With HSE, we obtain for tetragonal BeZn2CdS4 (space group P-42m) (remark: doubtful: it includes the strain energy of another functional's geometry) a ΔE_mix vs. P-43m BeCd3S4 and P-43m BeZn3S4 of 16.95 meV/atom.